DFT results

Crystal; Symmetry; Theory; Computed VBM–CBM gap [eV]
trigonal NaSbSeTe; P3m1; GGA-PBEsol; 0.34